DFT results

Task: estimate the SevenNet-0+D3(BJ) (machine-learned potential) result for Al substituting for Cd (site 2 of 3) in Cd5ZnSe6 (space group R3) (1 in 10).
Answer: energy of substitution -0.6 eV

Task: estimate the DFT (PBE) result for titanium-site tin in rhombohedral HfTiCO (space group No. 160) (1 of 7 replaced) (remark: doubtful: it includes the strain energy of another functional's geometry).
Answer: energy of substitution 4.6 eV

Q: What does MACE-MPA-0 (machine-learned potential) give for silver-site indium in tetragonal La2AuAgSb4 (space group No. 115) (1 of 4 replaced)?
A: The energy of substitution is 0.6 eV.

Q: What does SevenNet-l3i5 (machine-learned potential) give for zinc-site silver in rhombohedral CdZnTe2 (space group No. 160) (1 of 7 replaced)?
A: The energy of substitution is 0.7 eV.

Q: What does SevenNet-0+D3(BJ) (machine-learned potential) give for silicon-site gallium (site 2 of 2) in monoclinic SnSi3O8 (space group No. 5) (1 of 6 replaced)?
A: The energy of substitution is 5.3 eV.

Q: What does DFT (PBEsol) give for Sn substituting for In (site 1 of 4) in In2GaAlAs2P2 (space group P1) (1 in 8) (remark: doubtful)?
A: The energy of substitution is 0.9 eV.

Q: What does r2SCAN+D3(BJ) give for arsenic-site carbon (6-fold site) in monoclinic As2S3 (space group No. 12) (1 of 12 replaced) (remark: doubtful)?
A: The energy of substitution is 2.6 eV.

Task: estimate the DFT-LDA result for substitutional arsenic in cubic diamond (C) (1 of 54 replaced) (remark: doubtful: it includes the strain energy of another functional's geometry).
Answer: energy of substitution 10.3 eV

Q: What does r2SCAN+rVV10 give for tin-site chromium in trigonal TiSnSe4 (space group No. 156) (1 of 4 replaced) (remark: doubtful: it includes the strain energy of another functional's geometry)?
A: The energy of substitution is -0.7 eV.

Q: What does DFT (PBEsol) give for Ge substituting for Al (site 1 of 4) in Al7PAs6 (space group Cm) (1 in 14) (remark: doubtful: it includes the strain energy of another functional's geometry)?
A: The energy of substitution is 1.6 eV.

Q: What does PET-MAD-S 1.6 (machine-learned potential) give for tungsten-site vanadium in cubic WReO6 (space group No. 225) (1 of 4 replaced)?
A: The energy of substitution is 0.6 eV.

Task: estimate the PBE+D3(BJ) result for Mg substituting for Bi (next to 1 Se and 5 Te) in BiSbSeTe2 (space group P1) (1 in 6).
Answer: energy of substitution -0.9 eV

Q: What does PET-MAD-S 1.6 (machine-learned potential) give for tin-site aluminum in trigonal SnSi2Ge3 (space group No. 156) (1 of 4 replaced)?
A: The energy of substitution is -0.4 eV.

Task: estimate the PET-OMat-S (machine-learned potential) result for indium-site lead in trigonal InGa2BP4 (space group No. 156) (1 of 4 replaced).
Answer: energy of substitution 1.2 eV

Task: estimate the rev-vdW-DF2 result for P substituting for Te (site 3 of 4) in hexagonal GeSb4Te7 (space group P-3m1) (1 in 21).
Answer: energy of substitution 0.9 eV

Task: estimate the DFT (PBE) result for carbon-site boron (next to 6 Mo) in trigonal NbMo3C2N2 (space group No. 156) (1 of 8 replaced).
Answer: energy of substitution 0.2 eV

Q: What does PET-OMat-S (machine-learned potential) give for aluminum-site silicon in trigonal AlBN2 (space group No. 156) (1 of 9 replaced)?
A: The energy of substitution is 0.4 eV.

Task: estimate the SevenNet-0+D3(BJ) (machine-learned potential) result for antimony-site tin in tetragonal In3As2Sb (space group No. 119) (1 of 5 replaced).
Answer: energy of substitution 0.3 eV

Task: estimate the MACE-MPA-0 (machine-learned potential) result for Si substituting for P (site 2 of 4) in B2Al3P4As (space group R3m) (1 in 16).
Answer: energy of substitution 0.6 eV

Q: What does DFT (PBEsol) give for antimony-site lead (5-fold site) in orthorhombic ThSb2 (space group No. 67) (1-in-16 doping, with +1.5% equibiaxial strain parallel to (110))?
A: The energy of substitution is 1.3 eV.

Q: What does AM05 give for palladium-site platinum in MgCu2-type BaPd2 (1 of 16 replaced) (remark: doubtful: it includes the strain energy of another functional's geometry)?
A: The energy of substitution is -0.2 eV.

Task: estimate the r2SCAN meta-GGA result for aluminum-site zinc (site 5 of 6) in monoclinic Al6PAs5 (space group No. 6) (1 of 12 replaced).
Answer: energy of substitution 1.5 eV

Q: What does PET-OMAD-S (machine-learned potential) give for platinum-site gold (site 2 of 4) in trigonal Pt4NiSi5 (space group No. 156) (1 of 12 replaced)?
A: The energy of substitution is 1.1 eV.

Task: estimate the PET-OMat-S (machine-learned potential) result for gallium-site silicon in tetragonal NaLiGaH2 (space group No. 107) (1 of 5 replaced).
Answer: energy of substitution 0.5 eV